Simulation summary

With r²SCAN, we obtain for an O atom (bonded to 2 In and 2 Zn; 3.20 Å from the defect) at an O vacancy (charge +2; the missing O was bonded to 1 In and 2 Ga; nearest metals Ga at 2.1 Å, In at 2.2 Å, Ga at 2.4 Å, Zn at 3.0 Å and Ga at 3.0 Å) in a-InGaZnO4 obtained at a quenching rate of 270 K ps⁻¹ (remark: such values missed their lab check; a learned potential made the glass; includes a lasting rearrangement of the glass) a quadrupole coupling C_Q of ¹⁷O of 1.57 MHz and a field-gradient asymmetry η of 0.81.
Calculations on an O atom (neighbours Ga at 1.87 Å (which has 5 O), Zn at 1.97 Å (4 O), In at 2.11 Å (6 O); 3.07 Å from the defect) at an O vacancy (charge 0; the missing O was bonded to 1 In, 1 Ga and 1 Zn; nearest metals In at 1.4 Å, Zn at 1.9 Å, Zn at 2.7 Å, Ga at 3.1 Å and In at 3.4 Å) in amorphous mixed oxide of indium, gallium and zinc in the atomic proportions 4:2:3 with HSE06 on r2SCAN geometries (remark: such values missed their lab check; a learned potential made the glass) yield a quadrupole coupling C_Q of ¹⁷O of 3.69 MHz and a field-gradient asymmetry η of 0.53.
With r²SCAN, we obtain for an O atom (bonded to 1 In, 1 Ga and 1 Zn; 3.89 Å from the defect) at an O vacancy (charge 0; the missing O was bonded to 3 In and 1 Zn; nearest metals In at 1.8 Å, In at 2.0 Å, Zn at 2.1 Å, In at 2.6 Å and Ga at 3.3 Å) in amorphous mixed oxide of indium, gallium and zinc in the atomic proportions 2:1:1 (remark: such values missed their lab check; a learned potential made the glass) a quadrupole coupling C_Q of ¹⁷O of 4.07 MHz and a field-gradient asymmetry η of 0.62.
Calculations on an O atom (bonded to 4 In; 3.66 Å from the defect) at an O vacancy holding one H (charge +1; as H on metal; the missing O was bonded to 3 In; nearest metals In at 2.3 Å, In at 2.7 Å, In at 2.8 Å, In at 2.8 Å and In at 3.6 Å) in amorphous In2O3 with r²SCAN (remark: such values missed their lab check; a learned potential made the glass) yield a quadrupole coupling C_Q of ¹⁷O of 1.48 MHz and a field-gradient asymmetry η of 0.45.
With HSE06 on r2SCAN geometries, we obtain for an O atom (bonded to 1 Ga and 2 Zn; 2.72 Å from the defect) at an O vacancy holding one H (charge +1; as H on metal; the missing O was bonded to 2 Ga and 2 Zn; nearest metals Ga at 1.7 Å, Zn at 2.5 Å, Zn at 2.7 Å, Zn at 3.4 Å and Ga at 3.6 Å) in a-GaZnO (Ga:Zn = 1:2) (remark: such values missed their lab check; a learned potential made the glass; includes a lasting rearrangement of the glass) a quadrupole coupling C_Q of ¹⁷O of 5.26 MHz.
With HSE06 on r2SCAN geometries, we obtain for an O atom (bonded to 2 In and 2 Ga; 3.72 Å from the defect) at an O vacancy holding one H (charge +1; as H on metal; the missing O was bonded to 1 In, 1 Ga and 1 Zn; nearest metals Zn at 1.7 Å, Ga at 2.0 Å, In at 2.6 Å, Ga at 3.1 Å and Ga at 3.2 Å) in amorphous mixed oxide of indium, gallium and zinc in the atomic proportions 1:3:2 (remark: such values missed their lab check; a learned potential made the glass) a quadrupole coupling C_Q of ¹⁷O of 3.98 MHz.
With HSE06 on r2SCAN geometries, we obtain for an O atom (bonded to 1 In and 2 Ga; 3.06 Å from the defect) at an O vacancy holding two H (charge +2; as one H on metal and a hydroxyl; the missing O was bonded to 4 Ga; nearest metals Ga at 1.8 Å, Ga at 2.0 Å, Ga at 2.2 Å, Ga at 2.2 Å and Ga at 3.3 Å) in a-InGaO (In:Ga = 1:2) (remark: such values missed their lab check; a learned potential made the glass) a quadrupole coupling C_Q of ¹⁷O of 5.67 MHz.
Calculations on an O atom (bonded to 2 Ga and 1 Zn; 2.95 Å from the defect) at an O vacancy holding one H (charge +1; as H on metal; the missing O was bonded to 1 In, 1 Ga and 1 Zn; nearest metals Ga at 2.0 Å, Zn at 2.3 Å, In at 2.7 Å, Zn at 3.3 Å and Zn at 3.5 Å) in amorphous mixed oxide of indium, gallium and zinc in the atomic proportions 1:3:6 with HSE06 on r2SCAN geometries (remark: such values missed their lab check; a learned potential made the glass; includes a lasting rearrangement of the glass) yield a quadrupole coupling C_Q of ¹⁷O of 5.32 MHz.